Simulation summary

compound & case & functional & remark & result \\
\hline
am-Al₂O₃ with a surface OH concentration of 7.2 per nm² & Br atom (in Br3Si; bonded to Si; one of 3 alike) of reacted SiBr4 (split into Br3HOSi (with OH from the slab, with no bond to the surface) and Br (on Al)), 0.90 nm⁻² coverage & r²SCAN ΔSCF on r²SCAN+rVV10 geometries & not checked against measurements; one small patch, and a learned potential made the glass; the surface is metastable, as it has a lower form; other products may be lower & chemical shift ΔEb of the bromine 3d5/2 binding energy relative to bromine bonded to silicon in SiBr₄ vapour -1.29 eV; initial-state contribution to the bromine 3d5/2 chemical shift from bromine bonded to silicon in SiBr₄ vapour -0.53 eV; screening contribution to the Br 3d5/2 binding energy shift with respect to Br bound to Si in gaseous SiBr₄ -0.76 eV \\
bare Cu(111) slab & Br atom (bonded to Zr, and to 2 Cu of the surface; one of 2 alike) of intact adsorbed ZrBr4, 1.14 nm⁻² coverage & RPBE ΔSCF on r²SCAN+rVV10 geometries & not checked against measurements & BE(Br 3d5/2) + Φ(adsorbate-free surface) − BE(Br 3d5/2, Br bonded to Zr in ZrBr₄ gas) -2.31 eV \\
bare Rh(111) slab & Br atom (bonded to 3 Rh of the surface) of adsorbed atomic Br, 1.01 nm⁻² coverage & RPBE ΔSCF on r²SCAN+rVV10 geometries & not checked against measurements & BE(Br 3d5/2) + Φ(adsorbate-free surface) − BE(Br 3d5/2, Br bonded to H in HBr gas) -3.19 eV \\
OH-terminated m-HfO₂(1̄11) (terminal OH: 2.3 nm⁻², bridging OH: 2.3 nm⁻²) & Br atom (bonded to Hf of the surface; accepting 2 H bonds from O) of reacted HBr (split into Br (on Hf) and H (on O)), 0.76 nm⁻² coverage & HSE06 ΔSCF on r²SCAN+rVV10 geometries & not checked against measurements; other products may be lower & chemical shift ΔEb of the bromine 3d5/2 binding energy relative to bromine bonded to hydrogen in HBr vapour -3.61 eV \\
bare Ru(0001) slab & Br atom (in BrSi; bonded to Si) of reacted SiBr4 (split into BrSi (on Ru) and 3 × Br (on Ru)), 0.99 nm⁻² coverage & PBEsol ΔSCF on r²SCAN+rVV10 geometries & not checked against measurements; other products may be lower & BE(Br 3d5/2) + Φ(adsorbate-free surface) − BE(Br 3d5/2, Br bonded to Si in SiBr₄ gas) -2.21 eV \\
bare Mo(110) slab & Br atom (bonded to Hf, and to Mo of the surface; one of 2 alike) of intact adsorbed HfBr4, 0.89 nm⁻² coverage & r²SCAN ΔSCF on r²SCAN+rVV10 geometries & not checked against measurements; partly dissociated, with a bond stretched by over 18% & BE(Br 3d5/2) + Φ(adsorbate-free surface) − BE(Br 3d5/2, Br bonded to Hf in HfBr₄ gas) -2.02 eV; initial-state contribution to the Br 3d5/2 core-level shift relative to Br bonded to Hf in gas-phase HfBr₄, with the work function of the adsorbate-free surface added 0.35 eV; Br 3d5/2 final-state shift (screening part only) vs. Hf-bonded Br in HfBr₄(g), after adding the adsorbate-free surface work function -2.37 eV \\